Task: estimate the r2SCAN + spin-orbit coupling result for electron transport in monoclinic MgSrGe2O6 (C2/c).
Answer: 900 K Seebeck coefficient when doped to 1e+18 carriers per cubic centimeter -520 μV/K, 900 K Seebeck coefficient when doped to 1e+19 carriers per cubic centimeter -323 μV/K and 900 K Seebeck coefficient when doped to 1e+20 carriers per cubic centimeter -145 μV/K

Q: What does r2SCAN + spin-orbit coupling give for holes in Ca4BiAsO (I4mm)?
A: The 900 K Seebeck coefficient when doped to 1e+18 carriers per cubic centimeter is 556 μV/K, the 900 K Seebeck coefficient when doped to 1e+19 carriers per cubic centimeter is 365 μV/K, the 900 K Seebeck coefficient when doped to 1e+20 carriers per cubic centimeter is 187 μV/K and the 900 K Seebeck coefficient when doped to 1e+21 carriers per cubic centimeter is 82 μV/K.

Q: What does r2SCAN + spin-orbit coupling give for holes in Hg4CdS5 (P3m1) (remark: The undoped crystal's own electrons and holes change the coefficient by 10 μV/K or more up to 10¹⁹ per cm³ at 300 K, up to 10²⁰ at 600 K and up to 10²⁰ at 900 K, and the second set's often at heavier doping and lower temperature too. Those values, of which some even have their sign reversed, hang on the gap, and on giving electrons and holes the same relaxation time. r2SCAN usually makes a gap too narrow. HSE06 gives these bands a gap of 0.64 eV)?
A: The 900 K Seebeck coefficient when doped to 1e+18 carriers per cubic centimeter is -88 μV/K, the 900 K Seebeck coefficient when doped to 1e+19 carriers per cubic centimeter is -51 μV/K, the 900 K Seebeck coefficient when doped to 1e+20 carriers per cubic centimeter is 214 μV/K and the 900 K Seebeck coefficient when doped to 1e+21 carriers per cubic centimeter is 132 μV/K.

Task: estimate the r2SCAN + spin-orbit coupling result for electron transport in antiperovskite Li3OBr (Pm-3m).
Answer: 900 K Seebeck coefficient when doped to 1e+18 carriers per cubic centimeter -651 μV/K, 900 K Seebeck coefficient when doped to 1e+19 carriers per cubic centimeter -454 μV/K, 900 K Seebeck coefficient when doped to 1e+20 carriers per cubic centimeter -261 μV/K and 900 K Seebeck coefficient when doped to 1e+21 carriers per cubic centimeter -107 μV/K

Task: estimate the HSE06 + spin-orbit coupling result for free holes in monoclinic BeSiAsP (Cc).
Answer: 900 K Seebeck coefficient when doped to 1e+18 carriers per cubic centimeter 666 μV/K, 900 K Seebeck coefficient when doped to 1e+19 carriers per cubic centimeter 468 μV/K, 900 K Seebeck coefficient when doped to 1e+20 carriers per cubic centimeter 277 μV/K and 900 K Seebeck coefficient when doped to 1e+21 carriers per cubic centimeter 117 μV/K

Q: What does HSE06 + spin-orbit coupling give for electron transport in triclinic SnAg2BaTeS3 (P1)?
A: The 900 K Seebeck coefficient when doped to 1e+18 carriers per cubic centimeter is -584 μV/K, the 900 K Seebeck coefficient when doped to 1e+19 carriers per cubic centimeter is -390 μV/K, the 900 K Seebeck coefficient when doped to 1e+20 carriers per cubic centimeter is -224 μV/K and the 900 K Seebeck coefficient when doped to 1e+21 carriers per cubic centimeter is -104 μV/K.

Q: What does r2SCAN + spin-orbit coupling give for free holes in monoclinic Al2InSb3 (Cc) (remark: The undoped crystal's own electrons and holes change the coefficient by 10 μV/K or more up to 10¹⁸ per cm³ at 900 K, and the second set's often at heavier doping and lower temperature too. Those values hang on the gap, and on giving electrons and holes the same relaxation time. r2SCAN usually makes a gap too narrow. HSE06 gives these bands a gap of 1.39 eV)?
A: The 900 K Seebeck coefficient when doped to 1e+18 carriers per cubic centimeter is 577 μV/K, the 900 K Seebeck coefficient when doped to 1e+19 carriers per cubic centimeter is 392 μV/K, the 900 K Seebeck coefficient when doped to 1e+20 carriers per cubic centimeter is 208 μV/K and the 900 K Seebeck coefficient when doped to 1e+21 carriers per cubic centimeter is 81 μV/K.

Task: estimate the HSE06 + spin-orbit coupling result for free holes in monoclinic ZnSr2AsN (P21/m).
Answer: 900 K Seebeck coefficient when doped to 1e+18 carriers per cubic centimeter 592 μV/K, 900 K Seebeck coefficient when doped to 1e+19 carriers per cubic centimeter 394 μV/K, 900 K Seebeck coefficient when doped to 1e+20 carriers per cubic centimeter 205 μV/K and 900 K Seebeck coefficient when doped to 1e+21 carriers per cubic centimeter 50 μV/K